Germanium incorporated on the indium sublattice (Ge_In) in a sheet of indium monosulfide (12.5% Ge) was studied in GGA-PBEsol, where its height between the outermost atoms equals 5.191 Å, its mean distance from the doped site to its 4 nearest neighbours equals 2.508 Å and its change in area per atom equals -0.102 %.